When the gas-phase ion-pair formation e⁻ + Y(EtCp)2 → Y(EtCp)⁺ (rearranged) + EtCp⁻ + e⁻ is calculated with PBE0-D3(BJ)//ωB97X-D3(BJ) (remark: not checked against measurements), the 0 K thermochemical threshold energy is 7.60 eV.

We ran r²SCAN-D4//ωB97X-D3(BJ) on the gas-phase ion-pair formation e⁻ + (SiF3)2O → SiF3OSiF2⁺ (rearranged) + F⁻ + e⁻ (parent molecule: hexafluorodisiloxane) (remark: not checked against measurements) and found that its 0 K thermochemical threshold energy is 12.00 eV.

When the gas-phase DEA reaction MoOCl₂ + e⁻ → MoCl₂ + O⁻ is calculated with CCSD(T)//ωB97X-D3(BJ) (remark: not checked against measurements; some of this molecule's thresholds have a large triples correction), the 0 K thermochemical threshold energy is 5.40 eV.

When the gas-phase dissociative electron attachment e⁻ + AsCl2(SMe) → AsCl(SMe) + Cl⁻ is calculated with ωB97M-V//ωB97X-D3(BJ) (remark: not checked against measurements), the 0 K thermochemical threshold energy is -0.39 eV.

When the gas-phase dissociative electron attachment e⁻ + SnH3Ph → SnH3 + Ph⁻ is calculated with ωB97M-V//ωB97X-D3(BJ) (remark: not checked against measurements), the 0 K thermochemical threshold energy is 2.18 eV.

When gas-phase dissociative attachment (e + Ru(O₂CH) → O₂CH + Ru⁻) is calculated with r²SCAN-D4//ωB97X-D3(BJ) (remark: not checked against measurements; an atom's spin-orbit lowering may be too small), the 0 K thermochemical threshold energy is 2.65 eV.

When the reaction Pb(OH)₃(g) + e⁻ → Pb(OH)₂⁻(g) + OH(g) is calculated with r²SCAN-D4//ωB97X-D3(BJ) (remark: not checked against measurements), the 0 K thermochemical threshold energy is 0.30 eV.

When the gas-phase dissociative ionization e⁻ + B(iPr)Cl2 → B(iPr)Cl⁺ + Cl + 2 e⁻ is calculated with B2GP-PLYP-D3(BJ)//ωB97X-D3(BJ) (remark: not checked against measurements), the 0 K thermochemical threshold energy is 11.57 eV.